Calculated properties

Q: What does r²SCAN give for half-Heusler LiMgP (F-43m)?
A: The calculated density is 1.91 g/cm3 and the signed distance to the hull of all other phases (positive above) is 371 meV atom⁻¹.

Task: estimate the r²SCAN result for Li3BaCd2P3 (R3m).
Answer: E_f -0.77 eV atom⁻¹

Q: What does r2SCAN+D4 give for TaNbSe (P4/nmm)?
A: The magnetic moment per atom is 0.00 μB per atom.

Q: What does r²SCAN give for cesium tin fluoride (R3c)?
A: The E_f is -2.67 eV atom⁻¹.

Q: What does r2SCAN+rVV10 with independent particles and HSE06's gap, at long wavelengths give for CsRbS (Pnma) (gap: HSE06, wavelength: 589, thickness: 500)?
A: The long-wavelength refractive index (IPA) is 1.91 and the long-wavelength birefringence in the independent-particle approximation is 0.022.

Task: estimate the r2SCAN+rVV10 result for Sr2PbLaI3 (P4/mmm).
Answer: cell volume per atom 41.2 A^3/atom

Q: What does r²SCAN give for Ca2H (R-3m) (NM calculation)?
A: The cell volume per atom is 25.4 A^3/atom.

Q: What does PBEsol give for PtTiO4 (I41md)?
A: The magnetic moment per atom is 0.00 μB per atom.